CHNCHO_ads on copper (111) by rev-vdW-DF2 → closest C(ads)–Cu(surf) contact 1.93 Å, closest N(ads)–Cu(surf) contact 2.01 Å, closest O(ads)–Cu(surf) contact 2.22 Å, max. C-H bond length (adsorbate) 1.11 Å, max. C-N bond length (adsorbate) 1.37 Å, d(C–O) in the adsorbate 1.24 Å